| crystal | space group | case | method | result |
|---|---|---|---|---|
| trigonal ScHf2N3 | P-3m1 | - | r²SCAN+rVV10 | difference in reflectivity between polarization directions at a wavelength of 633 nm 5 points |
| tetragonal Ag3Hg2In3Te8 | P-4 | - | G0W0@r²SCAN (with r²SCAN's spin-orbit coupling added) | computed smallest direct gap from G0W0 with spin-orbit coupling 0.39 eV; computed offset of the smallest direct gap above the band gap in G0W0 with SOC 0.00 eV |
| cubic V3Te | Pm-3n | - | r²SCAN | current spin polarization (I_maj − I_min)/(I_maj + I_min) 0.00 %; smallest principal value of the plasma frequency tensor 3.80 eV; max. eigenvalue of the ωp tensor 3.80 eV; ρλ product 12.6 10⁻¹⁶ Ω m²; ρλ along the best axis 12.6 10⁻¹⁶ Ω m²; ρ × λ (worst-case axis) 12.6 10⁻¹⁶ Ω m² |
| rhombohedral HfTaC2 | R-3m | - | r²SCAN | V/N 11.8 Å³/atom |
| tetragonal BaCo2Ge2 | I4/mmm | - | r²SCAN | net magnetization 0.00 Bohr magnetons per atom |
| orthorhombic Zr4AlN2 | Cmcm | - | r²SCAN | phonon-limited resistivity at room temperature along the most conductive direction (r2SCAN) 21.98 micro-ohm cm |
| cubic Sc3GaO | Pm-3m | - | r²SCAN+rVV10 | net magnetization 0.00 Bohr magnetons per atom |
| tetragonal BaNi2P2 (105) surface | I4/mmm | NM calculation | r²SCAN | work function Φ 2.81 eV |
| trigonal Ta3C2 | P-3m1 | - | r²SCAN | V/N 12.8 Å³/atom |
| tetragonal MgBeTe2 (103) surface | I-42d | - | r²SCAN | surface energy per unit area 0.49 J/m2 |
| cubic GaNb3N4 | Pm-3m | - | PBEsol | shear modulus 58 GPa; modulus of elasticity in tension 164 GPa |
| orthorhombic NiSbO4 | Cmmm | - | r²SCAN | V/N 10.4 Å³/atom |
| rhombohedral MoSe2 | R3m | - | a model fitted to full electron-phonon transport (PBEsol, on bands fitted to HSE06's) | optimised power factor S²σ for hole doping (directional mean, model calibrated on full matrix elements) 21 μW/(cm K²) |
| trigonal Ag3O | P-31m | - | phonons alone in r²SCAN, at 300 K | r2SCAN electron mean free path at room temperature 13.0 nm |
| As2TeSe2 | R3m | - | r²SCAN | density 5.63 g/cm3; formation energy with respect to competing phases 45 meV atom⁻¹; crystal binding energy relative to isolated atoms 2.66 eV per atom |
| rock-salt GaN | Fm-3m | - | r²SCAN | net magnetization 0.00 Bohr magnetons per atom |